DFT results

With r²SCAN+U, we obtain for a neutral O vacancy in K2Ni2TeO6 (space group C2/m) a net moment change per monovacancy (ΔM_vac) of 0.00 μB. Calculations on a neutral O vacancy in cubic perovskite BaMoO3 (space group Pm-3m) with r2SCAN yield a net moment change per monovacancy (ΔM_vac) of 0.00 μB. With r2SCAN, we obtain for a neutral Ca vacancy in Ca3Ag8 (space group Im-3m) a net moment change per monovacancy (ΔM_vac) of 0.00 μB. Calculations on V_La^{0} in La3Ag4Sn4 (space group Immm, no. 71) with r2SCAN yield a net moment change per monovacancy (ΔM_vac) of 0.00 μB. Calculations on a neutral Ni vacancy in K2NiP2 (space group Cmcm) with r2SCAN yield a net moment change per monovacancy (ΔM_vac) of 0.00 μB. Calculations on V_O^{0} in scheelite strontium tungstate with r2SCAN yield a net moment change per monovacancy (ΔM_vac) of 0.00 μB. Calculations on V_In^{0} in Ac2InTe (space group R-3m, no. 166) with r²SCAN+rVV10 yield a net moment change per monovacancy (ΔM_vac) of 0.00 μB. With r²SCAN+U, we obtain for V_Mn^{0} in MnSn2O6 (space group P42/mnm, no. 136) a net moment change per monovacancy (ΔM_vac) of -3 μB. Calculations on V_O^{0} in KNd2NbO6 (space group C2/m, no. 12) with r2SCAN (remark: 4f moments left out) yield a net moment change per monovacancy (ΔM_vac) of 0.00 μB. Calculations on a neutral Te vacancy in Zn3BeTe4 (space group P-43m) with r²SCAN+rVV10 yield a net moment change per monovacancy (ΔM_vac) of 0.00 μB. Calculations on V_Zn^{0} in Hg2ZnTe3 (space group Cc, no. 9) with r2SCAN yield a net moment change per monovacancy (ΔM_vac) of 0.00 μB. Calculations on V_In^{0} in BaAgIn3 (space group I4mm, no. 107) with r2SCAN yield a net moment change per monovacancy (ΔM_vac) of 0.00 μB.